Q: What does GAM give for rock salt InAs [Fm-3m]?
A: The DOS near E_F (about ±0.2 eV) is 0.706 states/eV per atom, the average Fermi velocity is 6.964 10⁵ m/s, the direction-averaged ω_p is 6.450 eV and the bulk resistivity × MFP, directional mean is 9.718 10⁻¹⁶ Ω m².

Q: What does HSE give for SrLaPd2 [P4/mmm]?
A: The DOS near E_F (about ±0.2 eV) is 0.558 states/eV per atom.

Task: estimate the LDA (VWN) result for rhombohedral RbBrF2 [R-3m] (biaxially strained by -1.5% in the (0001) plane).
Answer: calculated E_g (direct) 2.775 eV

Q: What does GGA-PBEsol give for CaPd3B [P4mm] (+3% shear strain between [001] and [110]) (remark: without LO-TO splitting)?
A: The ω_max(Γ) is 530 cm^-1.

Q: What does GGA-PBEsol give for tetragonal Au2PtIn [I4/mmm]?
A: The volume is 17.2 Å³/atom.

Task: estimate the r²SCAN result for tetragonal Ir5Pt3 [P4/mmm] (pressurized to 5 GPa).
Answer: lowest Γ-point phonon frequency excluding acoustic modes (imaginary reported as negative) 51.51 cm^-1

Task: estimate the AM05 result for RbSbO2 [C2/c] (on the lattice of CsSbO2).
Answer: calculated E_g (direct) 2.262 eV

Task: estimate the GGA-PBEsol result for tetragonal MnFe2Al3 [P4/mmm] (pressurized to 8 GPa) (remark: without LO-TO splitting).
Answer: ω_max(Γ) 380 cm^-1

Task: estimate the MACE-MPA-0 (machine-learned potential) result for tetragonal LuP2O4Cl [P4/mmm].
Answer: volume 12.4 Å³/atom

Task: estimate the optB88-vdW result for tetragonal SrFeRhP2 [I-4m2].
Answer: volume 17.7 Å³/atom

Task: estimate the PET-OMAD-S (machine-learned potential) result for orthorhombic CaS3 [Aea2] (cell parameters taken from SrS3) (remark: without LO-TO splitting).
Answer: ω_max(Γ) 465 cm^-1

Task: estimate the GGA-PBEsol result for tetragonal NaCd2AlS4 [I-42m].
Answer: C13 45.65 GPa, C33 49.00 GPa, C44 24.53 GPa, ν_VRH 0.362, longitudinal sound velocity v_l (polycrystalline) 4.477 km/s and speed of sound (shear waves, polycrystal) 2.082 km/s

Q: What does optB88-vdW give for Al2TeSBr2 [P-1]?
A: The bulk modulus B is 15 GPa.

Q: What does GGA-PBEsol give for Ba4SnSiS8 [Pm] (remark: doubtful)?
A: The harmonic mean of the directional hole effective masses is 0.521 m0.

Task: estimate the PET-MAD-S 1.6 (machine-learned potential) result for monoclinic ZnCd3Te3S [Cm].
Answer: isotropic shear modulus μ (Hill approximation) 16.45 GPa, VRH Young's modulus 43.91 GPa, ν_VRH 0.335, longitudinal sound velocity v_l (polycrystalline) 3.462 km/s, speed of sound (shear waves, polycrystal) 1.727 km/s and θ_D from elastic constants 184.1 K

Q: What does LDA give for tetragonal TiNb2Si2 [P4/mbm]?
A: The volume is 15.0 Å³/atom.